DFT results

Cl1 Mo1 Na3 O4 (P4/nmm) / r2SCAN / rms displacement at 298 K (Cl, c) 0.099 Å / rms displacement at 298 K (Cl, perpendicular to c) 0.130 Å
Sr2YTaO6 (P21/c), electrons / HSE06+SOC / highest power factor over relaxation time (with a coefficient of at least 100 microvolt per K, 300 K) 10 ×10¹⁰ W/(m K² s)
In1 S6 Sb3 (P2₁/m), holes / HSE06+SOC / Seebeck coefficient at 900 K (doping 1e+18 per cm³) 728 μV/K / Seebeck coefficient at 900 K (doping 1e+19 per cm³) 530 μV/K / Seebeck coefficient at 900 K (doping 1e+20 per cm³) 332 μV/K / Seebeck coefficient at 900 K (doping 1e+21 per cm³) 142 μV/K
Al1 Sb1 Te1 Zn1 (R3m), holes / r2SCAN+SOC / Seebeck coefficient at 900 K (doping 1e+18 per cm³) 596 μV/K / Seebeck coefficient at 900 K (doping 1e+19 per cm³) 400 μV/K / Seebeck coefficient at 900 K (doping 1e+20 per cm³) 216 μV/K / Seebeck coefficient at 900 K (doping 1e+21 per cm³) 84 μV/K
As2 Cd1 Eu2 (Cmc2₁) / r2SCAN+rVV10 / net magnetic moment 2.8 μB per atom
SrGa2Si2O8 (C2/c) / r2SCAN / vibrational free energy (50 K) 83 meV/atom / vibrational free energy (100 K) 81 meV/atom / vibrational free energy (200 K) 71 meV/atom / vibrational free energy (298 K) 55 meV/atom / vibrational free energy (600 K) -28 meV/atom / vibrational free energy (1000 K) -190 meV/atom
copper tungsten selenide (P4̄2m), conduction electrons / r2SCAN+SOC (remark: The undoped crystal's own electrons and holes change the coefficient by 10 μV/K or more up to 10¹⁸ per cm³ at 900 K, and the second set's often at heavier doping and lower temperature too. Those values hang on the gap, and on giving electrons and holes the same relaxation time. r2SCAN usually makes a gap too narrow. HSE06 gives these bands a gap of 1.59 eV) / Seebeck coefficient at 300 K (doping 1e+18 per cm³) -564 μV/K / Seebeck coefficient at 300 K (doping 1e+19 per cm³) -366 μV/K / Seebeck coefficient at 300 K (doping 1e+20 per cm³) -177 μV/K / Seebeck coefficient at 300 K (doping 1e+21 per cm³) -50 μV/K
scheelite-type sodium periodate (I4₁/a) / r2SCAN / electron Frohlich coupling 3.03 / electron polaron binding 126 meV / electron polaron mass 1.1 m_e / mean longitudinal polar phonon 40 meV